First-principles data

La8SiTe4S3 in R-3m was studied in r2SCAN+rVV10, where its formation energy per atom equals -1.97 eV/atom.

Within r2SCAN+rVV10, tetragonal thallium monosulfide in I4/mcm, No. 140 is found to have a ρ of 7.61 g/cm3, an E_hull (compound itself excluded from the hull) of -1 meV atom⁻¹ and a cohesion energy of 3.04 eV/atom. Experiment gives it a density of 7.61 g/cm³ (tetragonal).

The (001) face of Mg5Hf13N16 in P2/m, No. 10 was studied in DFT (r2SCAN), where its surface energy equals 1.02 J/m^2.

HgBe3Br6 in R-3, No. 148 was studied in r2SCAN+rVV10, where its compression modulus equals 11 GPa.